When the reaction CF3CCHC(CF2)O* → CF2CCHC(CF2)O* + F* on Al/Cu-terminated θ-CuAl2(101) is calculated with rev-vdW-DF2 (remark: this method missed its lab check), the ETS − EIS, with the adsorbed reactant as initial state is 0.23 eV. When a Ga_{Zn}-N_{O} pair in ZnO (charge +1, spin 1/2, about Cs symmetry, nucleus: O with 4 Zn at 1.93 to 2.00 Å, 3.31 Å from the atom with the most spin, mean of 2 alike) is calculated with r2SCAN on HSE06 geometries (remark: in a test radical the isotropic part was over 25% off the all-electron value), the isotropic hyperfine parameter a for ¹⁷O is -1.89 MHz and the ¹⁷O anisotropic HFCC A_aniso (A∥ = A_iso + 2A_aniso) is -4.38 MHz. We ran r2SCAN with semicore states on an O atom (bonded to 3 Ga at 1.82 to 2.01 Å) in amorphous mixed oxide of indium, gallium and zinc in the atomic proportions 1:4:1 (defect-free, quenched sample 7) (remark: such values missed their lab check; a learned potential made the glass) and found that its oxygen-17 quadrupolar coupling C_Q is 4.99 MHz. When sphalerite-structure Al0.75Sc0.25N:(Zn,Si) with 4.17 at.% Zn and 4.17 at.% Si relative to all cations (stress-free, one quasi-random Al32Sc12Si2Zn2N48 cell) is calculated with HSE06 on r2SCAN+rVV10 geometries (remark: this method missed its lab check), the calculated band gap (counting any defect levels) is 3.39 eV. When the etch step CF3I(g) → CF3 (on 1 Ga) + I (on 1 Ga), where the CF3 is held only through its F, with no bond from its C to the surface (CF3I breaking its C-I bond) on bare (10-10) surface of GaN (0.99 nm² cell) is calculated with r2SCAN+rVV10 (remark: charges from the smooth valence density), the transition-state Bader charge q of the reacting gallium atom is 1.51 e, the transition-state Bader charge q of the reacting nitrogen atom is -1.52 e, the transition-state Bader charge q of the reacting carbon atom is 1.96 e and the transition-state Bader charge q of the reacting iodine atom is -0.38 e. When the band of the torsion of OH bonded to Si (mixed with the motion of the slab's own bonds; skeletal bend at Si bonded to four O; the higher in wavenumber of 2 such; one mode per cell) at the reacting site after the step O-H* + SiMe3(OEt) → O-SiMe2(OEt)* + CH4 on SiO2 (amorphous, surface OH: 4.1 nm⁻²) (1.5 nm² cell) is calculated with rev-vdW-DF2 (remark: not checked against measurements; one small patch, and a learned potential made the glass; the product may have lower forms; less sure, as it couples to atoms that were held), the infrared intensity per cell for polarization perpendicular to the surface is 0.4 km/mol. We ran rev-vdW-DF2 on the net deposition reaction 5 Mo(CO)6(gas) + 3 SiH4(gas) = Mo5Si3(solid) + 30 CO(gas) + 6 H2(gas) (remark: this method missed its lab check, putting depositions too far uphill) and found that its reaction energy (electronic) is 21.73 eV, its Gibbs free energy of reaction at 200 °C and 1 bar partial pressure of each gas is 1.41 eV, its Gibbs free energy of reaction at 300 °C and 1 bar partial pressure of each gas is -2.44 eV and its Gibbs free energy of reaction at 400 °C and 1 bar partial pressure of each gas is -6.26 eV. We ran r2SCAN with HSE06 band edges on the Gd_{In} defect in cubic ordered In0.25Al0.75As (P-43m) (an ordered alloy, with the pure elements as reservoirs) (remark: the guest's 4f shell is frozen; not checked against measurements) and found that its defect formation energy at mid-gap is -0.71 eV and its most stable charge state with the Fermi level at midgap is 0.00 e.